{"compound": "CaAu2GeS2Se2", "space_group": "C2", "system": "+1.2% biaxial strain in the (100) plane", "method": "r2SCAN+D3(BJ)", "hole mass (harmonic mean over directions) [m_e]": 0.599, "energy relative to the unstrained cell [meV/atom]": 0.942, "mean in-plane stress, positive in tension [GPa]": 0.538}
{"compound": "SiO2", "space_group": "Ama2", "method": "optB88-vdW", "mean electron effective mass [m_e]": 1.39, "experimental value": "SiO2 (amorphous): electron mass 0.5 m_e (film, tunnelling effective mass, thermally grown thin oxide, Fowler-Nordheim tunnelling)"}
{"compound": "Fe3B", "space_group": "I-42m", "system": "-3% biaxial strain in the (001) plane", "method": "DFT (PBEsol)", "lattice constant a [Å]": 8.176, "lattice constant c [Å]": 4.235, "density [g/cm³]": 8.369, "mean distance to the nearest neighbour [Å]": 2.065, "shortest distance from B to its first shell of neighbours [Å]": 2.046, "longest distance from B to its first shell of neighbours [Å]": 2.180, "experimental value": "unstrained Fe3B (phase not stated): density 7.383 g/cm³ (X-ray)"}
{"compound": "Cr6N", "space_group": "P-31m", "method": "DFT (PBEsol)", "density of states within about 0.2 eV of the Fermi level [states/eV per atom]": 1.136}
{"compound": "Y2TiPd6", "space_group": "P6/mmm", "method": "PBEsol+DMFT", "theoretical band gap [eV]": 0.00}
{"compound": "chalcopyrite ZnSiP2", "space_group": "I-42d", "system": "(110) in-plane biaxial strain of -1.6%", "method": "GLLB-SC", "hole mass (harmonic mean over directions) [m_e]": 0.319, "experimental value": "unstrained ZnSiP2 (I-42d): hole mass 0.4 m_e (300 K, Hall effect)"}
{"compound": "C3H6N8", "space_group": "P-1", "system": "at p = 3 GPa", "method": "DSH", "theoretical band gap [eV]": 6.65}
{"compound": "Tl2TiFCl4", "space_group": "P4/mmm", "method": "DFT-LDA", "net magnetic moment [μB/atom]": 0.12}